Calculated properties

Formula	Symmetry	Case	Method	Remark	Surface energy γ [J/m²]
PdTe(11-20) surface	No. 160	5.5 Å thick film	r2SCAN+rVV10	doubtful: it includes the strain energy of another functional's geometry	0.67
Ag2PO4(001) surface	No. 70	14.8 Å thick film	HSE06	doubtful: it includes the strain energy of another functional's geometry	0.64
VTi2WC4(11-20) surface	No. 160	4.5 Å thick film	r2SCAN+SOC	doubtful: it includes the strain energy of another functional's geometry	3.45
ordered PbSe0.5Te0.5(100) surface	No. 141	15.7 Å thick film	PET-OMat-S (machine-learned potential)	-	0.14
Ni5Pd(10-10) surface	No. 164	8.8 Å thick film	LDA	doubtful: it includes the strain energy of another functional's geometry	2.47
ordered Mg0.5Zn0.5Ag(110) surface	No. 225	9.0 Å thick film	HSE06	doubtful: it includes the strain energy of another functional's geometry	0.89
BiBa4I5(100) surface	No. 71	10.3 Å thick film	PBEsol	-	0.35
ZrLa2CaO6(010) surface	No. 14	12.0 Å thick film	MACE-MPA-0 (machine-learned potential)	-	0.91
NaAsS2(100) surface	No. 15	13.2 Å thick film	PBEsol	-	0.30
Ru2MoTi3(110) surface	No. 123	8.7 Å thick film	BEEF-vdW	doubtful: it includes the strain energy of another functional's geometry	2.51
Y3Mg2(110) surface	No. 123	10.4 Å thick film	r2SCAN	-	1.00
Sc3GeS2(001) surface	No. 71	16.7 Å thick film	r2SCAN	-	1.14
Hf3ZnO	Cmcm	(110) surface, 9.6 Å film	vdW-DF3-opt1	doubtful: it includes the strain energy of another functional's geometry	2.16
Pd3Se2(100) surface	No. 63	7.1 Å thick film	PBEsol	-	0.71
Al3Fe(001) surface	No. 136	6.3 Å thick film	r2SCAN	-	2.27
InAg2Sr2(010) surface	No. 15	6.1 Å thick film	r2SCAN	doubtful: it includes the strain energy of another functional's geometry	0.71
CoMoNbTi(010) surface	No. 44	8.5 Å thick film	r2SCAN	-	2.33
SnSi3CGe3(11-20) surface	No. 160	5.7 Å thick film	PBEsol	-	1.15
Zn5Zr4Ca(101) surface	No. 123	13.2 Å thick film	PBEsol	-	1.73
Sn4Cu2Ag(10-11) surface	No. 166	3.7 Å thick film	HSE06	doubtful: it includes the strain energy of another functional's geometry	0.51
Zr2V3Pt	P63/mmc	(10-10) surface, 4.4 Å film	PBEsol	-	2.46
PdFeSb4(010) surface	No. 14	6.4 Å thick film	r2SCAN	doubtful: the cells may differ in a second way, such as a distortion that only some of them made, so their differences needn't come from the stated change	0.67
InZn2Ba4(11-20) surface	No. 166	8.6 Å thick film	r2SCAN+SOC	doubtful: it includes the strain energy of another functional's geometry	0.43
CuTiGe	P63mc	(11-20) surface, 4.1 Å film	WC	doubtful: it includes the strain energy of another functional's geometry	1.72
Pd3Pt5(110) surface	No. 123	9.8 Å thick film	r2SCAN+rVV10	doubtful: it includes the strain energy of another functional's geometry	2.37
Ba2Se3(010) surface	No. 2	14.7 Å thick film	r2SCAN+SOC	doubtful: it includes the strain energy of another functional's geometry	0.46
LaCoC	P21/c	(001) surface, 11.1 Å film	HSE06	doubtful: it includes the strain energy of another functional's geometry	1.34
Al4Ni2IrRu(11-20) surface	No. 166	6.2 Å thick film	PBEsol	-	1.92
Ni5Co4(001) surface	No. 139	6.9 Å thick film	HSE06	doubtful: it includes the strain energy of another functional's geometry	1.56
SnInAu2Ba(100) surface	No. 119	9.3 Å thick film	PET-OMat-S (machine-learned potential)	-	0.54
SnNi2LaP(100) surface	No. 129	8.5 Å thick film	LDA	doubtful: it includes the strain energy of another functional's geometry	1.30
PtLa(100) surface	No. 63	7.9 Å thick film	PBEsol	-	1.19